Computed values

## Li$_2$SrAsH (Cmcm), $\mathrm{V_{Sr}}^{0}$, 40-atom cell
r²SCAN+rVV10 results
remark: doubtful: the moment doesn't fit the electron count, so bands are partly filled on this k-mesh
total spin magnetic moment of the cell: 0.667 μB
largest atomic spin magnetic moment: 0.066 μB

## Al$_4$NP$_3$ (R3m), $\mathrm{Si_{P}}$ (site 3 of 3), 1 in 12
DFT-HSE06 results
remark: doubtful
total spin magnetic moment of the cell: 0.000 μB
largest atomic spin magnetic moment: 0.000 μB

## Cs$_4$CdNi$_3$F$_{12}$ (R$\bar{3}$m), $\mathrm{Al_{Ni}}$ (site 1 of 2), 1 in 6
DFT-r2SCAN results
total spin magnetic moment of the cell: 9 μB
largest atomic spin magnetic moment: 1.734 μB

## ZrCoCu$_4$ (F$\bar{4}$3m), $\mathrm{Zr_{Co}}^{0}$, 24-atom cell
mTASK results
remark: doubtful
total spin magnetic moment of the cell: 0.677 μB

## Al$_4$N$_3$P (Cmc2$_1$), $\mathrm{C_{N}}$ (site 1 of 2), 1 in 18
DFT-r2SCAN results
total spin magnetic moment of the cell: 1 μB
largest atomic spin magnetic moment: 0.355 μB

## Bi$_2$Sb$_4$Se$_3$Te$_6$ (P3m1), $\mathrm{Ti_{Bi}}$ (next to 6 Te), 1 in 6
r²SCAN+rVV10 results
total spin magnetic moment of the cell: 0.999 μB
largest atomic spin magnetic moment: 0.936 μB

## Ga$_2$B$_3$N$_5$ (Cm), $\mathrm{V_{N}}^{0}$ (site 5 of 5), 30-atom cell
DFT-r2SCAN results
total spin magnetic moment of the cell: 0.999 μB
largest atomic spin magnetic moment: 0.158 μB

## Cd5HgSSe5 (R3), neutral H interstitial, 24-atom cell
DFT-r2SCAN results
remark: doubtful: the moment doesn't fit the electron count, so bands are partly filled on this k-mesh
total spin magnetic moment of the cell: 0.778 μB
largest atomic spin magnetic moment: 0.177 μB

## Sn$_2$TiO$_4$ (P4$_2$/mbc), $\mathrm{Ga_{Sn}}$, 1 in 8
r²SCAN+D3(BJ)-ATM results
total spin magnetic moment of the cell: 1 μB
largest atomic spin magnetic moment: 0.143 μB

## ordered SnS$_{1.5}$Te$_{0.5}$, $\mathrm{Bi_{Sn}}$ (next to 4 S and 2 Te) in a sheet, 1 in 12
DFT-PBEsol results
remark: doubtful: the moment doesn't fit the electron count, so bands are partly filled on this k-mesh
total spin magnetic moment of the cell: 0.505 μB
largest atomic spin magnetic moment: 0.064 μB

## scheelite scandium vanadate, $\mathrm{Pd_{V}}$, 1 in 4
r²SCAN+rVV10 results
total spin magnetic moment of the cell: 1 μB
largest atomic spin magnetic moment: 0.285 μB

## Cs$_2$SrMgBr$_6$ (Fm$\bar{3}$m), $\mathrm{La_{Sr}}$, 25% La
DFT-r2SCAN results
total spin magnetic moment of the cell: 1 μB
largest atomic spin magnetic moment: 0.460 μB

## Ba4IrO6 (R-3c), Rb substituting for Ba (8-fold site), 1 in 16
DFT-PBEsol results
total spin magnetic moment of the cell: 4.996 μB
largest atomic spin magnetic moment: 0.587 μB

## YTiSi$_2$O$_7$ (C2), $\mathrm{H_{O}}$ (site 2 of 4), 14.3% H
HLE16 results
total spin magnetic moment of the cell: 2 μB
largest atomic spin magnetic moment: 1.728 μB

## A-type yttrium oxide, $\mathrm{As_{O}}$ (4-fold site), 3.7% As
DFT-PBEsol results
total spin magnetic moment of the cell: 1 μB
largest atomic spin magnetic moment: 0.365 μB

## Y$_2$VO$_5$ (C2/c), $\mathrm{N_{O}}$ (site 2 of 5), 1 in 20
SCAN+rVV10 results
total spin magnetic moment of the cell: 3 μB
largest atomic spin magnetic moment: 0.909 μB